DFT results

tetragonal LaYAl2O6 (P4/mmm); PBE (remark: doubtful: it includes the strain energy of another functional's geometry); ΔH_mix relative to LaAlO3 (Pm-3m) and YAlO3 (Pm-3m) 4.089 meV/atom
cubic LaY3Al4O12 (Im-3m); MACE-MPA-0+D3(BJ) (machine-learned potential) (remark: doubtful: the cell and its end members may not have kept one structure); ΔH_mix relative to LaAlO3 (Pm-3m) and YAlO3 (Pm-3m) 2.773 meV/atom
La3YAl4O12 (Im-3m); PBEsol (remark: doubtful: the cell and its end members may not have kept one structure); ΔH_mix relative to LaAlO3 (Pm-3m) and YAlO3 (Pm-3m) 2.962 meV/atom